{"formula": "orthorhombic ordered ZnBr0.5Cl1.5", "sg": "Fmm2, orthorhombic", "xc": "rSCAN", "remark": "doubtful: it includes the strain energy of another functional's geometry", "energy of mixing ΔE_mix (reference states: ZnCl2 and ZnBr2, both in space group P42/nmc) [meV per atom]": 2.648}